First-principles data

With r2SCAN + spin-orbit coupling, we obtain for WNi2Rh3 (Cmmm) a μ_orb of W (spins ∥ c) of 0.012 μ_B and a local orbital moment on W for spin quantisation along the a axis of 0.005 μ_B.
Calculations on Tl4RhSbCl12 (P4/mmm) with r2SCAN+rVV10 shifted to the HSE06 gap yield a 589 nm absorption coefficient due to k-conserving transitions of 9.8 per μm.
Calculations on Ba4ZnIr3O12 (R-3m) with r²SCAN yield a Weiss temperature of -116 K.
With r2SCAN+rVV10, we obtain for Cs8Br3Cl4 (C2/m) an E_hull of 55 meV/atom, an E_coh of 3.08 eV per atom and a calculated density of 3.37 g cm⁻³.
Calculations on MgZn2Te3 (Cc) with r2SCAN+rVV10 and r2SCAN yield a hole polaron effective mass of 0.66 mₑ.
With r2SCAN + spin-orbit coupling, we obtain for Cr7C3 (Pnma) a MAE per unit volume of 0.086 MJ/m³ and an E_MAE of 0.0085 meV per magnetic atom.
With r2SCAN + spin-orbit coupling, we obtain for Co2In2Ga (Immm) a MAE per unit volume of 0.044 MJ/m³ and an E_MAE of 0.011 meV per magnetic atom.
With HSE06, we obtain for Hf on Al's site next to N on O's site in rhombohedral LaAlO3 (R-3c) (remark: Hf_Al–N_O(+5) is lower with its parts further apart; Hf_Al–N_O(+5) may not be converged) an association energy for p-type limit, EF = Ev (energy released on pairing) of -0.89 eV.
With r²SCAN, we obtain for LaAuAl6 (P4/mmm) an electric field gradient Vzz at Au of 11.6 ×10²¹ V/m² and an Au quadrupolar asymmetry parameter ηQ of 0.00.
With r²SCAN, we obtain for GdWO4Br (P-1) (T = 300 K) a median mean free path of heat-carrying phonons of 5.4 nm and a τ_median of heat-conducting phonons of 3.6 ps.
Calculations on BaIrB (P4/nmm) with r2SCAN+rVV10 yield an electric field gradient Vzz at Ba of -15.6 ×10²¹ V/m², a magnitude of CQ(Ba) of 89.1 MHz, a highest nuclear quadrupole resonance frequency of barium of 44.5 MHz, an electric field gradient Vzz at Ir of 34.6 ×10²¹ V/m² and an Ir quadrupolar asymmetry parameter ηQ of 0.00.
With r²SCAN, we obtain for CsAuI4O12 (P-1) a magnitude of CQ(Au) of 52.1 MHz and a highest nuclear quadrupole resonance frequency of gold of 27.7 MHz.